Simulation summary

With r2SCAN, we obtain for a nitrogen substitutional on oxygen (4-fold site) in CrRbS2O8 in P-3 (1 in every 24 substituted) a largest spin moment on one atom of 2.527 μB.

Calculations on a neutral chlorine monovacancy in TlLiCs2Cl6 in Fm-3m (periodic cell with 30 atoms) with r2SCAN yield a largest spin moment on one atom of 0.297 μB.

Calculations on the O′3-type Na3SbCo2O6 (010) surface (9.1 Å thin film) with r2SCAN yield a largest spin moment on one atom of 2.634 μB.

Calculations on Sn2MoO6 in P42/mnm with r2SCAN yield a largest spin moment on one atom of 1.260 μB.

With HSE06, we obtain for CoMnTe2 in P-4m2 (remark: doubtful) a largest spin moment on one atom of 4.124 μB.

With r2SCAN, we obtain for Cr2MnSe4 in P-1 a largest spin moment on one atom of 4.075 μB.

Calculations on an osmium substitutional on uranium in ZnUBa2O6 in Fm-3m (1 in every 4 substituted) with PBEsol (remark: doubtful) yield a largest spin moment on one atom of 0.799 μB.

With HSE06, we obtain for the TcCoSr2O6 (100) surface in I4/m (8.2 Å thin film) (remark: not the ground state) a largest spin moment on one atom of 2.895 μB.